Simulation summary

Formula & Symmetry & Theory & Result \\
\hline
beryllium iodide & No. 43 & r2SCAN & bulk modulus 8 GPa \\
In$_{4}$S$_{3}$ & No. 58 & r2SCAN & formation energy -0.6 eV/atom \\
Mn$_{3}$Co$_{3}$Ge$_{2}$Si & No. 189 & r2SCAN & bulk modulus 154 GPa \\
GaAl3N4 & P3m1 & HSE06 & formation energy -1.3 eV/atom \\